Task: estimate the optB88-vdW//rev-vdW-DF2 result for Ni(CO)4* on Al-terminated Ni2Al3(10-11) (remark: the same calculation in rev-vdW-DF2 missed its lab check).
Answer: adsorption energy (negative if bound) -2.34 eV and formation energy (against Ni(s), CH4(g), H2O(g) and H2(g)) 5.43 eV